First-principles data

DFT (r2SCAN) run on Cu3SbS4 (Pmn21, no. 31) finished: EFG Vzz (Sb) = 1.07 ×10²¹ V/m², quadrupole asymmetry parameter for antimony = 0.56, magnitude of CQ(Sb) = 14.1 MHz, position of the highest-frequency peak in the antimony NQR spectrum = 4.02 MHz
DFT (r2SCAN) run on Ni3ScLa2Ge4 (P-4m2, no. 115) finished: EFG Vzz (La) = 5.99 ×10²¹ V/m², quadrupole asymmetry parameter for lanthanum = 0.53, magnitude of CQ(La) = 29.8 MHz, position of the highest-frequency peak in the lanthanum NQR spectrum = 6.20 MHz, EFG Vzz (Sc) = -0.55 ×10²¹ V/m², quadrupole asymmetry parameter for scandium = 0.00
r2SCAN+U+rVV10 run on Cr2RbCl6 (P-31m, no. 162) finished: EFG Vzz (Rb) = -3.94 ×10²¹ V/m², quadrupole asymmetry parameter for rubidium = 0.28, magnitude of CQ(Rb) = 12.7 MHz, position of the highest-frequency peak in the rubidium NQR spectrum = 6.45 MHz, EFG Vzz (Cr) = 5.37 ×10²¹ V/m², quadrupole asymmetry parameter for chromium = 0.04
r2SCAN+rVV10 run on Bi3SeS3 (P21/m, no. 11) finished: EFG Vzz (Se) = 9.64 ×10²¹ V/m², quadrupole asymmetry parameter for selenium = 0.34
DFT (r2SCAN) run on sperrylite (PtAs2) finished: EFG Vzz (As) = 6.83 ×10²¹ V/m², quadrupole asymmetry parameter for arsenic = 0.00, magnitude of CQ(As) = 51.4 MHz, position of the highest-frequency peak in the arsenic NQR spectrum = 25.7 MHz
DFT (r2SCAN) run on MgSc2YN (P4/mmm, no. 123) finished: EFG Vzz (Mg) = -0.11 ×10²¹ V/m², quadrupole asymmetry parameter for magnesium = 0.00, magnitude of CQ(Mg) = 0.511 MHz, position of the highest-frequency peak in the magnesium NQR spectrum = 0.153 MHz, EFG Vzz (N) = -0.14 ×10²¹ V/m², quadrupole asymmetry parameter for nitrogen = 0.00
r2SCAN+rVV10 run on In2KRbTe4 (I422, no. 97) finished: EFG Vzz (Te) = -37.7 ×10²¹ V/m², quadrupole asymmetry parameter for tellurium = 0.40
DFT (r2SCAN) run on Ba2InO7H7 (C2/c, no. 15) finished: EFG Vzz (Ba) = -3.54 ×10²¹ V/m², quadrupole asymmetry parameter for barium = 0.99, magnitude of CQ(Ba) = 20.2 MHz, position of the highest-frequency peak in the barium NQR spectrum = 11.6 MHz, EFG Vzz (In) = -8.81 ×10²¹ V/m², quadrupole asymmetry parameter for indium = 0.72
DFT (r2SCAN) run on InScNa2S4 (P2/m, no. 10) finished: EFG Vzz (Sc) = 0.64 ×10²¹ V/m², quadrupole asymmetry parameter for scandium = 0.39, magnitude of CQ(Sc) = 3.38 MHz, position of the highest-frequency peak in the scandium NQR spectrum = 0.713 MHz, EFG Vzz (In) = 2.55 ×10²¹ V/m², quadrupole asymmetry parameter for indium = 0.41
DFT (r2SCAN) run on V3BiSr2O11 (P-1, no. 2) finished: EFG Vzz (Bi) = -11.4 ×10²¹ V/m², quadrupole asymmetry parameter for bismuth = 0.29, magnitude of CQ(Bi) = 116 MHz, position of the highest-frequency peak in the bismuth NQR spectrum = 19.2 MHz
DFT (r2SCAN) run on Rh5NbTi6 (Immm, no. 71) finished: EFG Vzz (Nb) = -0.94 ×10²¹ V/m², quadrupole asymmetry parameter for niobium = 0.02, magnitude of CQ(Nb) = 7.27 MHz, position of the highest-frequency peak in the niobium NQR spectrum = 1.21 MHz
r2SCAN+rVV10 run on C4H8Cl3GaO (P21/m) finished: EFG Vzz (Ga) = 6.37 ×10²¹ V/m², quadrupole asymmetry parameter for gallium = 0.17, magnitude of CQ(Ga) = 26.3 MHz, position of the highest-frequency peak in the gallium NQR spectrum = 13.2 MHz, EFG Vzz (O) = -18.7 ×10²¹ V/m², quadrupole asymmetry parameter for oxygen = 0.50